Calculated properties

Formula	System	Method	Remark	Result
free-standing fluorite (Fm-3m) CeO2(111) slab with 5 cation layers	1 O replaced by 2 Cl apiece on each surface per 51 Å² cell	one-shot HSE06 on r2SCAN+rVV10 orbitals and geometries	not checked against measurements	surface formation energy (mean of both faces, relative to the crystal and free HCl and H2O at 0 K) 0.3 J/m2; energy relative to the bulk cubic (fluorite, Fm-3m) phase and free HCl and H2O at 0 K 86.9 meV per cation; energy of the exchange reaction between the bare film and HCl, evolving H2O, per O replaced by 2 Cl (negative if exothermic) -1.687 eV; ΔIP vs. bare film (bulk VBM reference, mean of both surfaces) 1.43 eV
substrate-free GeO2 film (tetragonal rutile, P42/mnm) with (101) orientation and 6 layers of cations	2×1 cell (46 Å²), 2 O on each side, each exchanged for 2 F	r2SCAN+rVV10	not checked against measurements	surface formation energy (mean of both faces, relative to the crystal and free HF and H2O at 0 K) 0.8 J/m2; excess energy over bulk rutile (P42/mnm) and free HF and H2O at 0 K 195.1 meV per cation; energy of the exchange reaction between the bare film and HF, evolving H2O, per O replaced by 2 F (negative if exothermic) -1.814 eV; vacuum-level difference ΔE_vac between the two sides (absolute value) 0.00 eV; ΔIP vs. bare film (bulk VBM reference, mean of both surfaces) 1.37 eV